First-principles data

Calculations on a F-for-O substitution next to a Mg-for-Hf substitution in monoclinic hafnium oxide (P21/c) (charge 0, spin 1/2, on the O site with 3 Hf at a mean 2.08 Å, about C1 symmetry, nucleus: Hf with 7 O at 2.04 to 2.23 Å, 2.23 Å from the atom with the most spin) with r²SCAN on HSE06 geometries (remark: this charge is never the stable one) yield a net spin on the atom (in its Voronoi cell) of -0.012 electrons.
Calculations on an Ag-for-Si substitution in 4H-silicon carbide (4H polytype, charge -1, spin 1, on the hexagonal site of Si, about C3v symmetry, nucleus: Si with 4 C at 1.83 to 1.89 Å, 1.83 Å from the atom with the most spin, mean of 3 alike) with r²SCAN on HSE06 geometries yield a net spin on the atom (in its Voronoi cell) of 0.001 electrons.